Cs$_4$AlNbBr$_{12}$ (R$\bar{3}$m, no. 166) was studied in GGA-PBE, where its density equals 3.799 g/cm³, its mean distance to the nearest neighbour equals 2.788 Å, its lattice constant a equals 7.906 Å, its lattice constant c equals 39.02 Å and its mean distance from the Al site to its 6 nearest neighbours equals 2.552 Å. Within GGA-PBE, Cs$_2$CdHgH$_6$ (Fm$\bar{3}$m, no. 225) is found to have a density of 5.960 g/cm³, a mean distance to the nearest neighbour of 2.342 Å, a lattice constant a of 8.670 Å and a mean distance from the H site to its 2 nearest neighbours of 2.168 Å. Sr$_2$SnNbO$_6$ (P4/mmm, no. 123) was studied in r²SCAN, where its density equals 5.996 g/cm³, its mean distance to the nearest neighbour equals 2.193 Å, its lattice constant a equals 4.048 Å, its lattice constant c equals 8.162 Å and its mean distance from the Sn site to its 6 nearest neighbours equals 2.032 Å. Within GGA-PBEsol, VGeSi (F222, no. 22) is found to have a density of 6.288 g/cm³, a mean distance to the nearest neighbour of 2.503 Å, a lattice constant a of 4.632 Å, a lattice constant b of 8.151 Å, a lattice constant c of 8.486 Å and a mean distance from the V site to its 10 nearest neighbours of 2.625 Å.